First-principles data

Co (space group Fm-3m), free-standing 0.87 nm diameter [110] nanowire, 14 atoms per unit cell, T = 300 K, transport along the wire axis by r2SCAN on rescaled PBEsol geometries (remark: not checked against measurements; a lower magnetic state may have been missed) => ballistic conductance for a Fermi level shift of -0.2 eV 10.0 G₀, ballistic conductance for a Fermi level shift of -0.1 eV 10.5 G₀, ballistic conductance for a Fermi level shift of +0.1 eV 10.2 G₀, ballistic conductance for a Fermi level shift of +0.2 eV 10.1 G₀
hafnon (HfSiO$_4$), defect pair of substitutional fluorine on the oxygen site and substitutional yttrium on the hafnium site (F$_{\mathrm{O}}$–Y$_{\mathrm{Hf}}$), charge +1, spin 1/2, about Cs symmetry, nucleus: O with 1 Si at 1.63 Å and 2 Hf at 2.13 to 2.25 Å, 2.72 Å from the atom with the most spin, mean of 2 alike by r2SCAN on HSE06 geometries => eQV_zz/h at the ¹⁷O nucleus -2.33 MHz, N↑ − N↓ in the atom's Voronoi cell 0.048 electrons
GeO$_2$ with an amorphous structure, reaction Ge-O + CH3OH → Ge-OCH3 + H-O of one molecule with one Ge-O bond, attack on Ge bonded to 4 O, cleaving one typical 1.74 Å bond to O that bridges 2 Ge at 126° by r2SCAN on r2SCAN+rVV10 geometries (remark: barely checked against measurements; a learned potential made the glass; other bonds change too; probably about 0.2 eV too low, to judge by coupled cluster on molecules; the highest of 2 saddles; includes the molecule's move from another atom, where it may react more easily) => activation energy relative to the molecule's lowest-energy state next to the bond 1.42 eV
grain-boundary Ta in bcc W, S3 (111)[1-10] symmetric tilt boundary, 1 solute atom per 0.70 nm² by RPBE (remark: only its sign in r2SCAN was checked against measurements) => Rice-Wang strengthening energy per solute atom (positive = strengthening, negative = embrittling), solute in its most stable site on either fracture surface 0.08 eV
Ta (space group Im-3m), dissolved La by RPBE on r2SCAN geometries (remark: the same calculation in r2SCAN missed its lab check on differences between solutes) => equilibrium vacancy-mechanism diffusion activation energy Q, measured from its lowest-energy site 3.00 eV
rutile-type TiO$_2$ with 1 In and 1 Ta substituted on the Ti sublattice per 16-formula-unit cell, lowest in energy of the arrangements tried, relaxed to σ$_{ij}$ = 0, Cm space group by HSE06 on r2SCAN+rVV10 geometries (remark: not checked against measurements; the rutile cell can't hold a distortion that may lower it) => theoretical VBM–CBM gap 3.4 eV
gas-phase reaction MoH2Cp2 + SiH(NH2)3 → MoH3Cp + Si(NH2)3(cyclo[CHCHCHCHCH]), second reactant: a molecular model of a hydride on nitride; surface modeled: silicon nitride by ωB97X-D3(BJ) (remark: another of the model's groups binds in the highest saddle, which may lie too low) => activation entropy at 298 K and 1 bar relative to the separated reactants on the singlet surface -192.1 J/(mol K), ΔE$_{ZPE}$ (singlet TS minus separated reactants) 4.6 kJ mol⁻¹
TMS-functionalized α-cristobalite SiO$_2$(101) with 2.4 O-TMS and 2.4 OH per nm², C atom (in a molecule with no bond to the surface; bonded to 3 H and C; one of 6 alike) of intact adsorbed Mo(NtBu)2(NMe2)2, adsorption density 0.61 nm⁻² by PBEsol ΔSCF on r2SCAN+rVV10 geometries (remark: not checked against measurements; one of several forms of this termination) => core-level C 1s binding-energy shift (relative to C bonded to 3 H and C in gaseous Mo(NtBu)2(NMe2)2) -0.63 eV
bare β-Si3N4(0001), reaction BCl3 → BCl2* + Cl* (dissociative adsorption), in-plane supercell area of 1.50 nm² by r2SCAN+rVV10 => length of the newly formed B–N bond in the product 1.39 Å, length of the newly formed Cl–Si bond in the product 2.03 Å
amorphous phase of In-Ga-Zn-O with 2:1:3 cation stoichiometry, In atom (bonded to 6 O; 3.69 Å from the defect) at interstitial H (charge +1; as a hydroxyl; nearest metals Zn at 2.4 Å, In at 2.5 Å, Zn at 2.7 Å, In at 2.7 Å and Ga at 3.0 Å) by LAK on r2SCAN geometries (remark: such values missed their lab check, which had only other elements; a learned potential made the glass; includes a lasting rearrangement of the glass) => QCC C_Q for In-115 212 MHz
wurtzite-structure ZnO with 8.33% cation-site occupancy by indium and 4.17% charge-compensating metal-site vacancies, unstressed, one Zn$_{42}$In$_4$O$_{48}$ SQS, +P to −P along the lowest unconstrained path located, 48 f.u. switched by HSE06 on r2SCAN+rVV10 geometries (remark: not checked against measurements) => polarisation switching barrier 36.1 meV per formula unit
decomposition of surface-bound BHF$_2$ to surface-bound BF$_2$ and hydrogen adatom on Rh(111) by r2SCAN+rVV10//rev-vdW-DF2 (remark: the same calculation in rev-vdW-DF2 missed its lab check; no saddle, as the path falls straight to the products; the slab's lower magnetic state isn't used; a reactant or product has no intact minimum) => maximum energy along the proposed reaction path, relative to the gas-phase reactant -0.13 eV
BN (space group F-43m), defect pair of substitutional silicon on the boron site and hydrogen at an interstitial site (Si$_{\mathrm{B}}$–H$_{\mathrm{i}}$), charge +1, spin 1/2, about C3v symmetry, nucleus: B with 4 N at 1.53 to 1.60 Å and 1 H at 1.60 Å, 1.6 Å from the atom with the most spin, mean of 3 alike by r2SCAN on HSE06 geometries (remark: this charge is never the stable one) => ¹¹B quadrupolar coupling constant C$_Q$ -0.61 MHz, N↑ − N↓ in the atom's Voronoi cell 0.001 electrons
Ge(110) terminated with one F per outermost Ge atom, etch step (*Ge)GeF3 + Br(g) → *Ge• + GeBrF3(g) (Br• breaking the last Ge-Ge back bond; once the site has reacted with 2 F2), surface area of 1.36 nm² per cell by HSE06-D3(BJ)//r2SCAN+rVV10 (remark: this method missed its lab check on barriers; other bonds change too; semilocal DFT tends to lower or remove radicals' barriers) => reverse reaction barrier with the products still adsorbed 2.39 eV, maximum energy climb along the path through desorption, from any state to a later one 0.50 eV
metal-ferroelectric-metal stack of (111)-oriented Pca2_1 Hf$_{0.5}$Zr$_{0.5}$O$_2$ and Pt(111) electrodes at zero bias, 6 cation planes thick, ordered alloy, fcc Pt strained to fit the film, abrupt single-domain model, polarization counted from cubic fluorite, with 1/2 N added for each outermost cation at its top interface, polarized away from the top interface, at the interface that the polarization points toward by r2SCAN+rVV10 (remark: not checked against measurements; an electrode reconstructed) => Zr(film)–Pt(electrode) contacts per unit interface area 15.5 per nm², closest Zr(film)···Pt(electrode) contact 2.86 Å, mean contact distance between the film's zirconium and the electrode's platinum atoms 3.34 Å
RhCl2 on Al/Rh-terminated RhAl(110) in the presence of preadsorbed iodine (4.9 × 10¹⁴ atoms/cm²), periodic surface cell of 1.01 square nanometres by rev-vdW-DF2 => shortest Rh-Al distance (adsorbate Rh, surface Al) 2.49 Å, d$_{min}$(Rh_ads-Rh_surf) 2.93 Å, shortest Cl-Al distance (adsorbate Cl, surface Al) 2.33 Å, shortest Cl-Rh distance (adsorbate Cl, surface Rh) 2.51 Å, d$_{max}$(Rh-Cl) within the adsorbate 2.36 Å
TiAl intermetallic (space group P4/mmm), free-standing 0.56 nm diameter [100] nanowire, indices of the four-atom cell, 6 atoms per repeat, Al$_3$Ti$_3$ by DFT (r2SCAN) => fractional coordination loss 1 − ⟨Z⟩/Z$_{bulk}$ of the ideal cut (neighbors within 3.37 Å) 50 %, share of atoms with fewer nearest neighbours than in the bulk (ideal cut) 100 %
1,3-CHD* → cyclo[CH$_2$CHCHCHCHCH]* + H* on the Cu(111) surface, chd: 1,3-cyclohexadiene by rev-vdW-DF2 (remark: not checked against measurements) => reaction energy relative to isolated adsorbed species, without coadsorbate interactions 0.03 eV
the reaction CH3CH(CH3)NC(CH2)NC(CH3)CH3* → CH3CH(CH3)NC(CH2)NC(CH2)CH3* + H* on Al/Cu-terminated η2-CuAl(001) (axes b < c < a) by r2SCAN+rVV10//rev-vdW-DF2 (remark: not checked against measurements) => reaction energy relative to isolated adsorbed species, without coadsorbate interactions -0.31 eV
substitutionally W-doped Zn$_2$SnO$_4$ (P$_{4122}$) (6.25% of Zn sites, 1.5×10²¹ cm⁻³), uncharged dopants in a regular array, each next to 6 oxygen atoms, r2SCAN lattice as before doping, point symmetry 2 at the dopant, SOC ignored by TASK on r2SCAN geometries (remark: not checked against measurements) => mag. moment/dopant 3.05 μ_B, μ(W) 2.39 μ_B, magnetic moment on the nearest neighbors of W 0.01 μ_B
bare θ-TaN(0001), ending in Ta, surface Ta atom (bonded to 3 N and H, and to C and Si of the adsorbate; level with the adsorbate-free surface's top heavy atom; one of 2 alike) beside reacted SiMe3Cl (split into C2H6Si (on Ta), CH3 (on Ta) and Cl (on Ta)), adsorption density 1.12 nm⁻² by r2SCAN+rVV10 (remark: the surface is metastable, as it has a lower form; other products may be lower) => smallest bonded Ta–N distance 2.24 Å, d$_{max}$(Ta–N) 2.26 Å, internuclear distance of the tantalum-hydrogen bond 2.26 Å, Ta–C bond length to the adsorbate 2.49 Å, Ta–Si bond length to the adsorbate 2.66 Å
A-type La$_2$O$_3$, substitutional germanium on the lanthanum site (Ge$_{\mathrm{La}}$), net charge -3 e by DFT (r2SCAN) (remark: such values missed their lab check, which had only other elements) => initial-state chemical shift of the La 3d binding energy with respect to the defect-free host, averaged over 2 atoms located 3.5 Å from the center of the defect -0.03 eV, La 3d BE(defective) − BE(pristine), initial state only, single atom, 4th highest value of 4 kinds of site at 3.6 Å from the defect centre -0.56 eV, La 3d BE shift vs. the defect-free crystal in the initial-state approximation (single atom 3.6 Å from the defect centre, 3rd highest in value of 4 environments at this distance) -0.46 eV, initial-state La 3d core-level binding energy shift relative to the pristine crystal for an atom 3.6 Å from the defect center (2nd highest value among 4 inequivalent site types at that distance) -0.23 eV, initial-state La 3d BE shift vs. pristine bulk (one atom at 3.6 Å from the defect center, highest-valued of 4 distinct environments there) 0.00 eV, initial-state La 3d core-level shift ΔE$_B$ with respect to the perfect crystal for the atom at 4.0 Å from the defect centre -0.04 eV
amorphous In-Ga-Zn oxide (In:Ga:Zn = 2:3:1), Ga atom (bonded to 4 O; 3.42 Å from the defect) at an O vacancy (charge +2; the missing O was bonded to 1 In, 2 Ga and 1 Zn; nearest metals In at 2.0 Å, Ga at 2.0 Å, Zn at 2.2 Å, Ga at 2.4 Å and Ga at 3.4 Å) by DFT (r2SCAN) (remark: not checked against measurements; a learned potential made the glass; includes a lasting rearrangement of the glass; without the cell's charged background, about 0.2 eV higher per unit of positive charge; with the core hole its sign may differ) => initial-state Ga 1s binding energy relative to the average for gallium in the defect-free film -0.42 eV, initial-state contribution to the Ga 1s binding energy shift, referenced to the same atom with no defect present -0.32 eV
dissociation of adsorbed Ir(acac)3 into Ir(CH$_3$C(O)CC(CH$_3$)O)(acac)2* and H* over Ir(211) at a precoverage of 5.5 H atoms per nm², 1.82 nm² cell, acac: acetylacetonate by harmonic transition-state theory on rev-vdW-DF2 (remark: this method missed its lab check on clean surfaces' barriers; any barrier to entering the layer is left out; may be too fast, as any rise to the separated fragments isn't counted) => log₁₀ of the reaction probability per gas-surface collision at 300 °C, without blocking by the layer 0.0